Calculated properties

At the r2SCAN meta-GGA level, the (110) surface of OsLaRb₂O₆ in Fm-3m (film 12.1 angstroms in thickness) shows an electronic DOS in a window of about ±0.2 eV centered on the Fermi energy of 0.526 states/eV per atom.
At the HSE06 hybrid DFT level, Pd₄Ge in Cmmm shows an electronic DOS in a window of about ±0.2 eV centered on the Fermi energy of 0.287 states/eV per atom.
According to DFT (PBEsol), the (110) surface of CuNiRu₂ in P4/mmm (film 3.6 angstroms in thickness) (remark: doubtful) has an electronic DOS in a window of about ±0.2 eV centered on the Fermi energy of 1.527 states/eV per atom.
At the OFR2 level, HgCd₄O₅ in I4/m shows an electronic DOS in a window of about ±0.2 eV centered on the Fermi energy of 0.174 states/eV per atom.
According to r²SCAN-L, the (101) surface of AgSc₄Mg in P4/mmm (film 12.6 angstroms in thickness) has an electronic DOS in a window of about ±0.2 eV centered on the Fermi energy of 1.704 states/eV per atom.
At the r2SCAN meta-GGA level, the (010) surface of EuIrSn2 in Cmcm (11.0 Å film) shows an electronic DOS in a window of about ±0.2 eV centered on the Fermi energy of 0.941 states/eV per atom, a spin polarization around the Fermi energy of 60.41 % and a largest atomic spin magnetic moment of 6.539 μ_B.
At the DFT-LDA level, a sheet of HfZrSeTe3 in Cm (1 layer) shows an electronic DOS in a window of about ±0.2 eV centered on the Fermi energy of 0.228 states/eV per atom.
According to r2SCAN meta-GGA, the (110) surface of PdPt₄Fe₅ in P2/m (film 4.6 angstroms in thickness) has an electronic DOS in a window of about ±0.2 eV centered on the Fermi energy of 0.579 states/eV per atom, a spin polarization around the Fermi energy of -52.59 % and a largest atomic spin magnetic moment of 3.390 μ_B.
According to DFT-LDA, the (111) surface of In₈ZnAg₃ in Pm-3m (film 3.8 angstroms in thickness) (remark: doubtful) has an electronic DOS in a window of about ±0.2 eV centered on the Fermi energy of 0.227 states/eV per atom.
At the r2SCAN meta-GGA level, the (101) surface of ZnRh₂Mg₂ in P4/mbm (film 13.2 angstroms in thickness) (remark: doubtful) shows an electronic DOS in a window of about ±0.2 eV centered on the Fermi energy of 0.499 states/eV per atom.
At the BLYP level, NiPt₂Fe₃ in C2/m shows an electronic DOS in a window of about ±0.2 eV centered on the Fermi energy of 0.677 states/eV per atom, a spin polarization around the Fermi energy of -54.62 % and a largest atomic spin magnetic moment of 2.803 μ_B.
At the vdW-DF-cx level, the (11-20) surface of Au2SnSb in R3m (8.3 Å film) shows an electronic DOS in a window of about ±0.2 eV centered on the Fermi energy of 0.452 states/eV per atom.
According to r2SCAN meta-GGA, the (001) surface of Mo₃WNbTa in P2₁/m (film 8.5 angstroms in thickness) has an electronic DOS in a window of about ±0.2 eV centered on the Fermi energy of 0.886 states/eV per atom.
According to r2SCAN meta-GGA, the (001) surface of ScGe in Pnma (film 5.4 angstroms in thickness) has an electronic DOS in a window of about ±0.2 eV centered on the Fermi energy of 0.875 states/eV per atom.
According to r2SCAN meta-GGA, the (11-20) surface of ZnBaSi in P6₃/mmc (film 6.4 angstroms in thickness) has an electronic DOS in a window of about ±0.2 eV centered on the Fermi energy of 0.455 states/eV per atom.
At the r²SCAN+D3(BJ)+SOC level, the (110) surface of Ti3Sn in Cmcm (10.0 Å film) shows an electronic DOS in a window of about ±0.2 eV centered on the Fermi energy of 1.115 states/eV per atom.
At the vdW-DF2 level, AuPt₂La₂ in P4/mbm (remark: doubtful) shows an electronic DOS in a window of about ±0.2 eV centered on the Fermi energy of 0.532 states/eV per atom.
At the HSE06 hybrid DFT level, the (010) surface of Co2Ge3 in C2/c (4.9 Å film) shows an electronic DOS in a window of about ±0.2 eV centered on the Fermi energy of 0.335 states/eV per atom.
According to r2SCAN meta-GGA, the (100) surface of AlPd₂Ba in Pmmn (film 4.3 angstroms in thickness) has an electronic DOS in a window of about ±0.2 eV centered on the Fermi energy of 0.234 states/eV per atom.
According to r2SCAN meta-GGA, the (0001) surface of Al₄Rh₃ in R-3m (film 13.4 angstroms in thickness) has an electronic DOS in a window of about ±0.2 eV centered on the Fermi energy of 0.450 states/eV per atom.
According to DFT (PBEsol), the (100) surface of Ni₂ScP₂ in I4/mmm (film 7.4 angstroms in thickness) has an electronic DOS in a window of about ±0.2 eV centered on the Fermi energy of 0.527 states/eV per atom.
According to r2SCAN meta-GGA, the (10-10) surface of NiAs-type PdTe (film 10.8 angstroms in thickness) has an electronic DOS in a window of about ±0.2 eV centered on the Fermi energy of 0.454 states/eV per atom.
According to r2SCAN meta-GGA, the (100) surface of Co₂YSi₂ in I4/mmm (film 3.8 angstroms in thickness) has an electronic DOS in a window of about ±0.2 eV centered on the Fermi energy of 0.868 states/eV per atom.
According to DFT-LDA, the (10-11) surface of D019 WIr3 in P63/mmc (12.9 Å film) has an electronic DOS in a window of about ±0.2 eV centered on the Fermi energy of 0.807 states/eV per atom.
At the AM05 level, the (100) surface of GaRhRuTa in I-4m2 (film 10.3 angstroms in thickness) shows an electronic DOS in a window of about ±0.2 eV centered on the Fermi energy of 0.688 states/eV per atom.
According to DFT (PBEsol), the (010) surface of Zn₅Pd in Cmmm (film 5.8 angstroms in thickness) (remark: doubtful) has an electronic DOS in a window of about ±0.2 eV centered on the Fermi energy of 0.400 states/eV per atom.
At the r²SCAN+rVV10 level, the (10-10) surface of GaNiTa in P-62m (film 10.9 angstroms in thickness) shows an electronic DOS in a window of about ±0.2 eV centered on the Fermi energy of 0.748 states/eV per atom.
According to HSEsol, the (110) surface of Ir₈BaP₄ in I4/m (film 14.6 angstroms in thickness) has an electronic DOS in a window of about ±0.2 eV centered on the Fermi energy of 0.323 states/eV per atom.
According to vdW-DF2, the (110) surface of InCoSc₂ in P4/mmm (film 8.9 angstroms in thickness) has an electronic DOS in a window of about ±0.2 eV centered on the Fermi energy of 0.904 states/eV per atom, a spin polarization around the Fermi energy of 0.99 % and a largest atomic spin magnetic moment of 0.658 μ_B.
According to DFT (PBEsol), the (010) surface of Al₃Au₂IrZrHf₂ in Amm2 (film 5.8 angstroms in thickness) has an electronic DOS in a window of about ±0.2 eV centered on the Fermi energy of 0.820 states/eV per atom.
At the DFT (PBEsol) level, the (110) surface of AlRu₂Nb in P4/mmm (film 8.7 angstroms in thickness) shows an electronic DOS in a window of about ±0.2 eV centered on the Fermi energy of 0.551 states/eV per atom.
According to optPBE-vdW, the (10-11) surface of Fe2Co3 in R-3m (8.5 Å film) (remark: not the ground state) has an electronic DOS in a window of about ±0.2 eV centered on the Fermi energy of 1.117 states/eV per atom, a spin polarization around the Fermi energy of -54.48 % and a largest atomic spin magnetic moment of 2.733 μ_B.